Simulation summary

GGA-PBEsol predicts that orthorhombic SrMg4InPd2 in Immm has a cell volume per atom of 22.4 A^3/atom.

PET-OMat-S (machine-learned potential) gives rhombohedral ZnTlAsSe in R3m a bulk modulus of 44 GPa.

r²SCAN gives hexagonal NbNiSi in P63mc an ab-plane electron-phonon resistivity at 300 K of 202.1 μΩ-cm, a phonon-limited resistivity along the c axis at 300 K of 38.19 μΩ-cm, a total EPC strength λ of 0.512 and an electron mean free path λ (300 K) of 2.652 nm.

Stillinger-Weber (force field) predicts that rhombohedral CdZn4Se2Te3 in R3m has a lowest zone-center optical phonon frequency (negative if imaginary) of 37.33 cm^-1.

rev-vdW-DF2 predicts that tetragonal In4AsPBi2 in I-4 has a calculated bandgap of 0.00 eV.

HSE gives Mg3ZnY2Si4 in Fmmm (remark: doubtful: the cell and its end members may not have kept one structure) an energy of mixing ΔE_mix (reference states: Mg2YSi2 and Zn2YSi2, both in space group P4/mmm) of 1.500 meV/atom.

HSE predicts that trigonal Al2BAs3 in P3m1 (at a pressure of 4.5 GPa) has a calculated minimum direct band gap of 1.398 eV.

LDA gives cubic CuRh2Al in Fm-3m a formation energy of -0.53 eV atom⁻¹.

PET-OMat-S (machine-learned potential) gives tetragonal ScRh2PtB in P4/mmm a lowest zone-center optical phonon frequency (negative if imaginary) of 85.49 cm^-1.

BLYP predicts that tetragonal RbKZnO2 in I4mm has a formation energy of -1.46 eV atom⁻¹.

vdW-DF3-opt2 gives tetragonal VRu2Zn in P4/mmm (at a pressure of 4 GPa) a cell volume per atom of 13.1 A^3/atom.

r²SCAN+SOC gives monoclinic Ba4Cd2BiAs3 in Cm (remark: doubtful: the gap is so narrow that the bands may be inverted) an electron effective mass m* of 0.11 m_e.